Computed values

rVV10 gives P substituting for S (next to 3 Hf) in Hf1 S2 Se4 Sn2 in P3m1, No. 156 (substitution level 1/8) (remark: doubtful: the moment doesn't fit the electron count, so bands are partly filled on this k-mesh) a total spin moment ms of the cell of 0.566 μ_B and a maximum spin magnetic moment on a single atom of 0.104 μ_B.
PBEsol gives Cr6InSi in Pm-3 a density of electronic states g(E) within roughly 0.4 eV on either side of the Fermi level of 0.730 states/eV per atom.
SevenNet-0 (machine-learned potential) gives a neutral Co vacancy in Co2Hf3Si4 in C2/m (27-atom cell, from the pure elements) a ΔEf of 1.65 eV.
MACE-MPA-0+D3(BJ) (machine-learned potential) gives Pb substituting for In in indium sulfide InS in Pnnm, No. 58 (substitution level 1/16) (remark: doubtful: it relaxed to a cell whose proportions differ from the given one's by over 8%) an energy of substitution of 0.65 eV.
rMS-RPBEl gives a neutral S vacancy in Mo2SSe2Te in P3m1 (24-atom cell, from the pure elements) (remark: doubtful: it includes the strain energy of another functional's geometry) a ΔEf of 3.07 eV.
r²SCAN+SOC predicts that the (11-20) surface plane of intermetallic La2Zr3Zn2 in R3m, No. 160 (7.6 Å slab) (remark: doubtful: it includes the strain energy of another functional's geometry) has a surface energy σ of 1.21 J m⁻².
PBEsol predicts that Hf2 P1 Se1 in R3m, No. 160 has a density of electronic states g(E) within roughly 0.4 eV on either side of the Fermi level of 0.564 states/eV per atom.
In the lab, In2S3 (I41/amd) shows a formation enthalpy of -0.737 eV/atom (298 K). r2SCAN gives β-In2S3 a formation enthalpy of -0.79 eV atom⁻¹.
HISS gives the (10-10) surface plane of magnesium rhodium aluminum silicide Mg3RhAl3Si2 in P-62m, No. 189 (17.4 Å slab) a calculated bandgap of 0.00 eV.
HSE06 predicts that a neutral He interstitial defect in O8 Pd3 Sb1 in R-3m, No. 166 (24 atoms per supercell) has a density of electronic states g(E) within roughly 0.4 eV on either side of the Fermi level of 0.257 states/eV per atom.
HSE06 gives the (10-10) surface plane of Cu3 Ge2 Sc3 Si1 in P-62m, No. 189 (5.6 Å slab) a density of electronic states g(E) within roughly 0.2 eV on either side of the Fermi level of 0.297 states/eV per atom.
N12 predicts that the lutetium scandium indium fluoride LuScInF7 in Immm, No. 71 has a me* of 5.70 m_e.